Computed values

formula	space group	theory	result
ScZnAl$_2$	P4/mmm	r2SCAN	shear modulus 76.2 GPa; Young's modulus 179 GPa; Poisson ratio 0.17; density 4.07 g/cm³; hydrostatic bulk modulus 91.0 GPa; universal anisotropy index 0.07
C$_{28}$H$_{24}$O$_4$	P$\bar{1}$	r²SCAN+rVV10 shifted to the HSE06 gap	onset of direct absorption at 1 per μm 3.11 eV; calculated onset above band gap 0.04 eV; onset of direct absorption at 10 per μm 3.11 eV; direct absorption at 589 nm 0.00 per μm; efficiency of an ideal solar cell 0.5 μm thick by direct absorption 2.8 %
RaIF	P4/nmm	r²SCAN+rVV10	energy of formation -3.17 eV per atom
MnNi$_2$RhN	P4/mmm	r2SCAN	energy of formation -0.15 eV per atom
TmCr$_2$Si$_2$	I4/mmm	r2SCAN	absorption of a small sphere in water (400 to 700 nm) 12 μm²/μm³; absorption of a small sphere in water (700 to 1350 nm) 4.9 μm²/μm³
τ7-Fe$_2$Al$_3$Si$_3$	-	r2SCAN	permittivity at 633 nm (ε1) 19; permittivity at 633 nm (ε2) 16
Ta$_2$NbMo	P4/mmm	r2SCAN	width of hyperbolic range 0.00 eV; mean interband ε2 from 800 to 2500 nm 21
MgPt$_2$Ga$_2$	Pmmn	r2SCAN	elastic constant (C11) 177 GPa; elastic constant (C12) 96.8 GPa; elastic constant (C13) 139 GPa; elastic constant (C22) 189 GPa; elastic constant (C23) 98.5 GPa; elastic constant (C33) 171 GPa
Ba3ScBi3	P21/c	HSE06	calculated least direct gap 1.53 eV; calculated band gap with spin-orbit coupling 1.25 eV; calculated least direct gap with spin-orbit coupling 1.28 eV
EuMg3SiN4	I41/a	r2SCAN	electron density of states mass 0.46 m_e; effective density of conduction states at 300 K 7.8e+18 per cm³; distance to the next conduction band of its spin 0.00 eV; distance to the conduction bottom of the other spin 0.24 eV; hole density of states mass 19 m_e; effective density of valence states at 300 K 2.1e+21 per cm³
Rb$_4$LiPu$_3$O$_{12}$	I4/m	r²SCAN+U	electrons per atom (filled shells, Rb 4p) 5.9; band centre from the valence band top (filled shells, Rb 4p) -9.12 eV; electrons per atom (filled shells, Pu 6d) 1.7; band centre from the valence band top (filled shells, Pu 6d) -3.48 eV; electrons per atom (filled shells, Pu 5f) 4.8; band centre from the valence band top (filled shells, Pu 5f) -2.09 eV
TiV$_2$Si$_6$	C222	r2SCAN	unscreened plasma energy of free electrons 3.39 eV; least unscreened plasma energy over polarisations 3.16 eV; lowest plasmon 20.41 eV; sunlight absorbed by an opaque piece 50 %; daylight through a 10 nm film 21 %; width of hyperbolic range 0.00 eV